DFT results

rev-vdW-DF2//r²SCAN+rVV10 predicts that the reaction Ru(PhEt)(Et-chd) → Ru(PhEt)* + Et-chd* (Ru(PhEt)(Et-chd) = (1-ethyl-1,4-cyclohexadiene)(ethylbenzene)ruthenium) at a full inhibitor layer of aniline (bound by aniline → C6H6N* + ½ H2; 1.9 per nm²), less one molecule per cell, on bare Ru(0001) (1.57 nm² cell) (remark: not checked against measurements) has an adsorbed-product state energy with respect to the isolated reactants of -2.40 eV.
optB88-vdW//rev-vdW-DF2 gives the loss of one H atom from adsorbed SiH2 to the W(110) surface, leaving SiH* and H* (remark: not checked against measurements) a reaction energy relative to isolated adsorbed species, without coadsorbate interactions of -0.43 eV.